DFT results

* CsRb2KBr4 (space group P2/m): r²SCAN+rVV10 mean Bader charge (Cs) 0.82 e, mean Bader charge (Rb) 0.84 e, mean Bader charge (K) 0.85 e, mean Bader charge (Br) -0.84 e
* triclinic C$_{12}$H$_{10}$BiBr$_{3}$N$_{2}$ (space group P$\bar{1}$): r²SCAN+rVV10 mean Bader charge (N) -1.36 e, mean Bader charge (H) 0.09 e, mean Bader charge (C) 0.16 e, mean Bader charge (Bi) 1.60 e, mean Bader charge (Br) -0.58 e
* tetragonal AlFe$_{2}$ (space group I4$_{1}$/amd): r²SCAN mean Bader charge (Fe) -0.60 e, mean Bader charge (Al) 1.20 e
* Ti4RuCu (space group P4/mmm): r²SCAN mean Bader charge (Ti) 0.71 e, mean Bader charge (Ru) -1.68 e, mean Bader charge (Cu) -1.17 e
* trigonal Cs$_{2}$I$_{6}$LiSc (space group P$\bar{3}$m1): r²SCAN+rVV10 mean Bader charge (Cs) 0.85 e, mean Bader charge (Li) 0.90 e, mean Bader charge (Sc) 1.80 e, mean Bader charge (I) -0.73 e
* monoclinic palladium diarsenide (space group C2/c): r²SCAN mean Bader charge (Pd) -0.08 e, mean Bader charge (As) 0.04 e
* NaHg6In (space group Cmmm): r²SCAN mean Bader charge (Na) 0.83 e, mean Bader charge (Hg) -0.21 e, mean Bader charge (In) 0.45 e
* orthorhombic InMgZn$_{10}$ (space group Pmmm): r²SCAN mean Bader charge (Mg) 1.58 e, mean Bader charge (Zn) -0.18 e, mean Bader charge (In) 0.21 e
* orthorhombic PtSiZn (space group Pnma): r²SCAN mean Bader charge (Pt) -1.52 e, mean Bader charge (Zn) 0.48 e, mean Bader charge (Si) 1.04 e
* Rb3Tl3PuBr8 (space group R-3m): r²SCAN+U mean Bader charge (Rb) 0.85 e, mean Bader charge (Tl) 0.69 e, mean Bader charge (Pu) 1.51 e, mean Bader charge (Br) -0.77 e
* triclinic Cl$_{4}$CoTl (space group P$\bar{1}$): r²SCAN+U+rVV10 mean Bader charge (Tl) 0.81 e, mean Bader charge (Co) 1.39 e, mean Bader charge (Cl) -0.55 e
* monoclinic Ga$_{4}$La$_{3}$Mg$_{2}$ (space group C2/m): r²SCAN mean Bader charge (La) 1.32 e, mean Bader charge (Mg) 1.34 e, mean Bader charge (Ga) -1.66 e
* monoclinic CuRaS$_{3}$ (space group P2$_{1}$): r²SCAN+rVV10 mean Bader charge (Ra) 1.54 e, mean Bader charge (Cu) 0.57 e, mean Bader charge (S) -0.70 e
* hexagonal BaLiP (space group P6$_{3}$/mmc): r²SCAN+rVV10 mean Bader charge (Li) 0.85 e, mean Bader charge (Ba) 1.28 e, mean Bader charge (P) -2.13 e
* monoclinic CrSe$_{6}$V$_{2}$ (space group C2/m): r²SCAN+rVV10 mean Bader charge (Cr) 1.19 e, mean Bader charge (V) 1.40 e, mean Bader charge (Se) -0.67 e
* Hf4TiIn3 (space group P4/mmm): r²SCAN mean Bader charge (Hf) 0.43 e, mean Bader charge (Ti) 0.66 e, mean Bader charge (In) -0.79 e
* Mn2CuZn6 (space group P6/mmm): r²SCAN mean Bader charge (Mn) 0.48 e, mean Bader charge (Cu) -0.07 e, mean Bader charge (Zn) -0.15 e
* TlCrTiCl6 (space group C2/c): r²SCAN+U+rVV10 mean Bader charge (Tl) 0.80 e, mean Bader charge (Cr) 1.40 e, mean Bader charge (Ti) 1.92 e, mean Bader charge (Cl) -0.69 e
* monoclinic Br$_{6}$RbTcTl (space group C2/c): r²SCAN+rVV10 mean Bader charge (Rb) 0.86 e, mean Bader charge (Tl) 0.72 e, mean Bader charge (Tc) 1.44 e, mean Bader charge (Br) -0.50 e
* rhombohedral Fe$_{9}$Mo$_{2}$Zr (space group R$\bar{3}$m): r²SCAN mean Bader charge (Zr) 1.64 e, mean Bader charge (Mo) 0.29 e, mean Bader charge (Fe) -0.25 e
* tetragonal Al$_{2}$Fe$_{2}$HfIr$_{2}$Ti (space group P$\bar{4}$m2): r²SCAN mean Bader charge (Hf) 1.64 e, mean Bader charge (Ti) 1.51 e, mean Bader charge (Fe) -0.63 e, mean Bader charge (Ir) -2.90 e, mean Bader charge (Al) 1.96 e
* orthorhombic O$_{17}$Sr$_{5}$Ta$_{5}$ (space group Pnnm): r²SCAN mean Bader charge (Sr) 1.65 e, mean Bader charge (Ta) 2.92 e, mean Bader charge (O) -1.34 e
* monoclinic CuLa$_{6}$Ni$_{3}$ (space group P2$_{1}$/m): r²SCAN mean Bader charge (La) 0.92 e, mean Bader charge (Ni) -1.41 e, mean Bader charge (Cu) -1.28 e
* triclinic O$_{13}$P$_{4}$Pb$_{3}$ (space group P$\bar{1}$): r²SCAN mean Bader charge (Pb) 1.57 e, mean Bader charge (P) 3.86 e, mean Bader charge (O) -1.55 e
* rhombohedral AlMn$_{2}$Pd$_{4}$Sn (space group R$\bar{3}$m): r²SCAN mean Bader charge (Mn) 0.88 e, mean Bader charge (Pd) -0.98 e, mean Bader charge (Al) 1.69 e, mean Bader charge (Sn) 0.45 e
* RaSr2Y6O12 (space group P-6): r²SCAN mean Bader charge (Ra) 1.56 e, mean Bader charge (Sr) 1.56 e, mean Bader charge (Y) 2.19 e, mean Bader charge (O) -1.49 e
* tetragonal Al$_{2}$Au$_{2}$La (space group I4/mmm): r²SCAN mean Bader charge (La) 1.65 e, mean Bader charge (Au) -2.47 e, mean Bader charge (Al) 1.65 e
* monoclinic MnO$_{8}$RaS$_{2}$ (space group C2/m): r²SCAN+U mean Bader charge (Ra) 1.76 e, mean Bader charge (Mn) 1.66 e, mean Bader charge (S) 4.09 e, mean Bader charge (O) -1.45 e
* LaRu2Ga2B (space group P4/mmm): r²SCAN mean Bader charge (La) 1.55 e, mean Bader charge (Ru) -0.50 e, mean Bader charge (Ga) -0.09 e, mean Bader charge (B) -0.38 e
* monoclinic Li$_{3}$NaSe$_{6}$Th$_{2}$ (space group C2/m): r²SCAN mean Bader charge (Na) 0.85 e, mean Bader charge (Li) 0.91 e, mean Bader charge (Th) 2.22 e, mean Bader charge (Se) -1.34 e
* orthorhombic GeK$_{2}$P$_{2}$ (space group Ibam): r²SCAN+rVV10 mean Bader charge (K) 0.78 e, mean Bader charge (Ge) 0.67 e, mean Bader charge (P) -1.12 e
* C16H11F3N2O3 (space group P-1): r²SCAN+rVV10 mean Bader charge (C) 0.31 e, mean Bader charge (H) 0.08 e, mean Bader charge (O) -1.04 e, mean Bader charge (N) -0.35 e, mean Bader charge (F) -0.68 e